{"compound": "MgLuAlO4", "space_group": "R3m", "method": "r2SCAN+D3(BJ)", "remark": "doubtful", "hole mass (harmonic mean over directions) [m_e]": 2.037}
{"compound": "Ir4P3N5", "space_group": "P1", "method": "N12", "remark": "doubtful: the gap is so narrow that the bands may be inverted", "hole mass (harmonic mean over directions) [m_e]": 0.413}